SG4 gives InRh2Sc (Fm-3m, cubic) an electronic DOS in a window of about ±0.2 eV centered on the Fermi energy of 0.227 states/eV per atom and a Fermi-surface average of v_F of 4.614 10⁵ m/s.
r2SCAN meta-GGA predicts that CoTe5 (P2/m, monoclinic) (at 2 GPa) has an electronic DOS in a window of about ±0.2 eV centered on the Fermi energy of 0.541 states/eV per atom.
DFT (PBEsol) gives Mo2NbSi6 (C222, orthorhombic) (-2% biaxial strain in the (001) plane) an electronic DOS in a window of about ±0.2 eV centered on the Fermi energy of 0.301 states/eV per atom, a strain energy E_s of 16.08 meV/atom and a mean in-plane stress (negative in compression) of -9.818 GPa.
DFT-LDA gives Al2Ti (P2/m, monoclinic) an electronic DOS in a window of about ±0.2 eV centered on the Fermi energy of 0.579 states/eV per atom.